We ran DFT (PBE) on SnBi$_{2}$Te$_{4}$ (space group #119) (-1% uniaxial strain along [001]) and found that its strain energy is 1.021 meV atom⁻¹ and its σ$_{uniaxial}$ (tensile > 0) is -0.865 GPa.

When ZrSnS$_{2}$Se$_{2}$ (space group #156) is calculated with DFT-LDA, the ΔH$_{f}$ is -1.02 eV/atom.

We ran DFT (PBEsol) on rutile HfO2 (space group P42/mnm) (+3% uniaxial strain along [110], other dimensions held) and found that its low-frequency dielectric constant is 32.8. Measurements on unstrained HfO2 (phase not stated) find a static permittivity of 25 (298 K).

We ran DFT (PBEsol) on HfCrN$_{2}$ (space group #187) and found that its ΔH$_{f}$ is -0.99 eV/atom.